Simulation summary

We ran PBE0-D3(BJ)/SMD//B3LYP-D4 on the aqueous cleavage of the Si-Si bond of Si(OSiH3)(SiH3)2-SiH3 (a cluster model of silicon under its native oxide) by OH⁻ (3 further explicit waters, etchant at 1 mol/L, associative path) (remark: this method missed its lab check; the change with temperature is unreliable; rough, as its top isn't a saddle) and found that its log10 of the Eyring rate per bond in s⁻¹ (80 °C, 1 mol/L of etchant) is 5.3.
When the aqueous cleavage of the Ga-P bond of Ga(OH)2(H2O)-PH2 (a cluster model of GaP) by HBr (3 further explicit waters, etchant at 1 mol/L, its parts already together, a path on which the metal first binds the new group) is calculated with ωB97M-V/C-PCM//B3LYP-D4 (remark: this method missed its lab check; the change with temperature is unreliable; the metal has fewer neighbors than in many solids, so may react far more easily than its film; the metal may hold too few waters; ωB97M-V's barriers on metals are below measured ones), the log10 of the Eyring rate per bond in s⁻¹ (80 °C, 1 mol/L of preassociated etchant) is 2.0.
When the aqueous-phase germanium–silicon bond oxidation of Ge(OSiH₃)₂(SiH₃)-SiH₃ (a model cluster for SiGe covered by its native oxide) with H₂O₂ as the oxidant (1 M etchant, +3 explicit H2O, multi-step oxidation) is calculated with PBE0-D3(BJ)/SMD//B3LYP-D4 (remark: this method missed its lab check; the change with temperature is unreliable; ωB97M-V's barriers for Ge and SiGe are far above those from measured etch rates), the log10 of the Eyring rate per bond in s⁻¹ (80 °C, 1 mol/L of etchant) is -2.0.
We ran LC-ωPBE-D3(BJ)/SMD//B3LYP-D4 on Si–N bond cleavage by aqueous H₂PO₄⁻ in the silicon nitride cluster model Si(NH₂)₃-NHSiH₃ (3 added explicit waters, c(etchant) = 1 mol/L, along the associative path) (remark: this method missed its lab check; the change with temperature is unreliable; probably overstates the barrier, as another protonated group would leave first; ωB97M-V's Si-N barriers are far below those from measured etch rates) and found that its log10 of the Eyring rate per bond in s⁻¹ (80 °C, 1 mol/L of etchant) is 5.2 and its log10 of the Eyring rate per bond in s⁻¹ (160 °C, 1 mol/L of etchant) is 6.7.
When aqueous-phase scission of the silicon–oxygen bond in Si(OH)₃-OSiH₃ (a molecular model for SiO₂) by the HF₂⁻ ion (3 added explicit waters, c(etchant) = 1 mol/L, along the associative path) is calculated with ωB97M-V/C-PCM//B3LYP-D4 (remark: this method missed its lab check; the change with temperature is unreliable), the log10 of the Eyring rate per bond in s⁻¹ (80 °C, 1 mol/L of etchant) is 4.4.
We ran LC-ωPBE-D3(BJ)/SMD//B3LYP-D4 on the aqueous cleavage of the Si-N bond of SiH-NH at a corner of the cage Si4(NH)6, whose other corners bear H (a cluster model of silicon nitride) by OH⁻ (3 further explicit waters, etchant at 1 mol/L, associative path) (remark: this method missed its lab check; the change with temperature is unreliable; ωB97M-V's Si-N barriers are far below those from measured etch rates) and found that its log10 of the Eyring rate per bond in s⁻¹ (80 °C, 1 mol/L of etchant) is 3.9.
We ran PBE0-D3(BJ)/SMD//B3LYP-D4 on the aqueous cleavage of the Si-N bond of SiF2-NH in the ring SiF2NH(SiH2NH)2 (a cluster model of silicon nitride) by F⁻ (3 added explicit waters, c(etchant) = 1 mol/L, along the associative path) (remark: this method missed its lab check; the change with temperature is unreliable; ωB97M-V's Si-N barriers are far below those from measured etch rates) and found that its log10 of the Eyring rate per bond in s⁻¹ (80 °C, 1 mol/L of etchant) is -0.3.
When aqueous-phase scission of the gallium–oxygen bond in GaF₂(H₂O)-OGa(OH)₂(H₂O) (a molecular model for Ga₂O₃) by the HF₂⁻ ion (extra explicit waters: 3, etchant: 1 M, path: new group binds to the metal first) is calculated with ωB97M-V/C-PCM//B3LYP-D4 (remark: this method missed its lab check; the change with temperature is unreliable; the metal has fewer neighbors than in many solids, so may react far more easily than its film; the metal may hold too few waters; ωB97M-V's barriers on metals are below measured ones; forms with a further bridge, which can be much lower, were left out), the log10 of the Eyring rate per bond in s⁻¹ (80 °C, 1 mol/L of etchant) is 8.0.
We ran ωB97M-V/C-PCM//B3LYP-D4 on the reaction in which HF₂⁻ cleaves the Zr–N bond of Zr(OH)₃-NHZr(OH)₃, a model fragment of an oxidised zirconium nitride surface, in an aqueous medium (extra explicit waters: 3, etchant: 1 M, path: new group binds to the metal first) (remark: this method missed its lab check; the change with temperature is unreliable; rough, as its top isn't a saddle; the metal has fewer neighbors than in many solids, so may react far more easily than its film; the metal may hold too few waters; ωB97M-V's barriers on metals are below measured ones; forms with a further bridge, which can be much lower, were left out) and found that its log10 of the Eyring rate per bond in s⁻¹ (80 °C, 1 mol/L of etchant) is -0.4.
When the aqueous cleavage of the Si-O bond of Si(CH3)2-O in the ring Si(CH3)2O(SiH2O)2 (a cluster model of a low-k organosilicate) by F⁻ (3 added explicit waters, c(etchant) = 1 mol/L, along the associative path) is calculated with LC-ωPBE-D3(BJ)/SMD//B3LYP-D4 (remark: this method missed its lab check; the change with temperature is unreliable), the log10 of the Eyring rate per bond in s⁻¹ (80 °C, 1 mol/L of etchant) is 0.1.
We ran PBE0-D3(BJ)/SMD//B3LYP-D4 on the wet-etch step in which H₃PO₄ in water breaks the Al-O bond of the Al₂O₃ cluster model AlF₂(H₂O)-OAl(OH)₂(H₂O) (extra explicit waters: 3, etchant: 1 M, path: new group binds to the metal first) (remark: this method missed its lab check; the change with temperature is unreliable; the metal has fewer neighbors than in many solids, so may react far more easily than its film; the metal may hold too few waters; ωB97M-V's barriers on metals are below measured ones; forms with a further bridge, which can be much lower, were left out) and found that its log10 of the Eyring rate per bond in s⁻¹ (80 °C, 1 mol/L of etchant) is 8.3 and its log10 of the Eyring rate per bond in s⁻¹ (160 °C, 1 mol/L of etchant) is 9.1.
When the oxidation of the Ge-Ge bond in the SiGe cluster model Ge(SiH₃)₂(OH)-GeH₃ by aqueous H₂O₂ (oxidation in a single elementary step, 1 molar etchant, 3 more waters included explicitly) is calculated with r²SCAN-D4/SMD//B3LYP-D4 (remark: this method missed its lab check; the change with temperature is unreliable; B3LYP-D4 and ωB97M-V disagree, so the saddle may be misplaced; ωB97M-V's barriers for Ge and SiGe are far above those from measured etch rates), the log10 of the Eyring rate per bond in s⁻¹ (80 °C, 1 mol/L of etchant) is -2.4.
When the aqueous cleavage of the Ga-As bond of Ga(OH)2(H2O)-AsH2 (a cluster model of GaAs) by H3PO4 (2 further explicit waters, etchant at 1 mol/L, a path on which the metal first binds the new group) is calculated with PBE0-D3(BJ)/SMD//B3LYP-D4 (remark: this method missed its lab check; the change with temperature is unreliable; the metal has fewer neighbors than in many solids, so may react far more easily than its film; the metal may hold too few waters; ωB97M-V's barriers on metals are below measured ones), the log10 of the Eyring rate per bond in s⁻¹ (80 °C, 1 mol/L of etchant) is 4.3 and the log10 of the Eyring rate per bond in s⁻¹ (160 °C, 1 mol/L of etchant) is 6.0.
We ran LC-ωPBE-D3(BJ)/SMD//B3LYP-D4 on the aqueous cleavage of the Si-Si bond of Si(OH)3-SiH3 (a cluster model of silicon) by HF2⁻ (3 further explicit waters, etchant at 1 mol/L, associative path) (remark: this method missed its lab check; the change with temperature is unreliable) and found that its log10 of the Eyring rate per bond in s⁻¹ (80 °C, 1 mol/L of etchant) is 1.3.
We ran PBE0-D3(BJ)/SMD//B3LYP-D4 on aqueous Ge-O scission with HF as the etching species (Ge(OH)₃-OSi(OH)₃ cluster for SiGe oxide) (3 added explicit waters, c(etchant) = 1 mol/L, along the associative path) (remark: this method missed its lab check; the change with temperature is unreliable) and found that its log10 of the Eyring rate per bond in s⁻¹ (80 °C, 1 mol/L of etchant) is 6.9.
We ran LC-ωPBE-D3(BJ)/SMD//B3LYP-D4 on the aqueous cleavage of the Si-O bond of Si(OPO(OH)2)(OSiH3)2-OSiH3 (a cluster model of SiO2) by water (helped by H3PO4) (3 further explicit waters, etchant at 1 mol/L, associative path) (remark: this method missed its lab check; the change with temperature is unreliable) and found that its log10 of the Eyring rate per bond in s⁻¹ (80 °C, 1 mol/L of etchant) is 5.5 and its log10 of the Eyring rate per bond in s⁻¹ (160 °C, 1 mol/L of etchant) is 4.7.
When the aqueous oxidation of the Si-As bond of SiH2(OH)-AsH2 (a cluster model of arsenic-doped silicon) by H2O2 (1 M etchant, +3 explicit H2O, multi-step oxidation) is calculated with ωB97M-V/C-PCM//B3LYP-D4 (remark: this method missed its lab check; the change with temperature is unreliable), the log10 of the Eyring rate per bond in s⁻¹ (80 °C, 1 mol/L of etchant) is -4.0.
We ran PBE0-D3(BJ)/SMD//B3LYP-D4 on the aqueous cleavage of the Al-Sb bond of Al(OH)2(H2O)-SbH2 (a cluster model of AlSb) by HCl (3 further explicit waters, etchant at 1 mol/L, its parts already together, a path on which the metal first binds the new group) (remark: this method missed its lab check; the change with temperature is unreliable; the metal has fewer neighbors than in many solids, so may react far more easily than its film; the metal may hold too few waters; ωB97M-V's barriers on metals are below measured ones) and found that its log10 of the Eyring rate per bond in s⁻¹ (80 °C, 1 mol/L of preassociated etchant) is 6.9.
When the aqueous cleavage of the Si-O bond of Si(OH)3-OHf(OH)3 (a cluster model of a silicate of Hf) by F⁻ (3 further explicit waters, etchant at 1 mol/L, associative path) is calculated with r²SCAN-D4/SMD//B3LYP-D4 (remark: this method missed its lab check; the change with temperature is unreliable; the metal has fewer neighbors than in many solids, so may react far more easily than its film; the metal may hold too few waters; forms with a further bridge, which can be much lower, were left out), the log10 of the Eyring rate per bond in s⁻¹ (80 °C, 1 mol/L of etchant) is 2.9.
We ran LC-ωPBE-D3(BJ)/SMD//B3LYP-D4 on the H₂SO₄-aided aqueous reaction of water with the SiO₂ model cluster Si(OH)₃-OSi(OH)₃ that breaks the Si–O bond (3 additional explicit water molecules, 1 M preassociated etchant, associative pathway) (remark: this method missed its lab check; the change with temperature is unreliable) and found that its log10 of the Eyring rate per bond in s⁻¹ (80 °C, 1 mol/L of preassociated etchant) is 0.2 and its log10 of the Eyring rate per bond in s⁻¹ (160 °C, 1 mol/L of preassociated etchant) is 0.6.
We ran ωB97M-V/C-PCM//B3LYP-D4 on the aqueous cleavage of the Si-N bond of Si(NH2)3-NH2 (a cluster model of silicon nitride) by HF (3 further explicit waters, etchant at 1 mol/L, associative path) (remark: this method missed its lab check; the change with temperature is unreliable; ωB97M-V's Si-N barriers are far below those from measured etch rates) and found that its log10 of the Eyring rate per bond in s⁻¹ (80 °C, 1 mol/L of etchant) is 8.9.
When the cleavage of the Ga–O bond of [Ga(OH)₃-OSi(OH)₃]⁻ (a cluster model for gallium silicate) by OH⁻ in water (3 additional explicit water molecules, 1 M etchant, hydrolysis) is calculated with LC-ωPBE-D3(BJ)/SMD//B3LYP-D4 (remark: this method missed its lab check; the change with temperature is unreliable; continuum solvation is poor at so high a charge; the metal has fewer neighbors than in many solids, so may react far more easily than its film; the metal may hold too few waters; ωB97M-V's barriers on metals are below measured ones; forms with a further bridge, which can be much lower, were left out), the log10 of the Eyring rate per bond in s⁻¹ (80 °C, 1 mol/L of etchant) is 4.9.
When the aqueous reaction Si(OSiH₃)₃-CH₃ + H2O (Si–C cleavage, low-k organosilicate cluster model) (pure water, 3 explicit water molecules added, via the associative pathway) is calculated with DLPNO-CCSD(T)/CBS//B3LYP-D4 plus ωB97M-V/SMD solvation (remark: this method missed its lab check; the change with temperature is unreliable), the log10 of the Eyring rate per bond in s⁻¹ (80 °C, in pure water) is -21.5 and the log10 of the Eyring rate per bond in s⁻¹ (160 °C, in pure water) is -17.0.
We ran ωB97M-V/C-PCM//B3LYP-D4 on the aqueous oxidation of the Ge-Ge bond of GeH2(GeH3)-GeH3 (a cluster model of germanium) by H2O2 with F⁻ (one-step oxidation mechanism, with 3 additional explicit waters, etchant as a preformed complex at 1 M) (remark: this method missed its lab check; the change with temperature is unreliable; probably too high, as this functional overestimates saddles with a long O-O bond; ωB97M-V's barriers for Ge and SiGe are far above those from measured etch rates) and found that its log10 of the Eyring rate per bond in s⁻¹ (80 °C, 1 mol/L of preassociated etchant) is -15.5.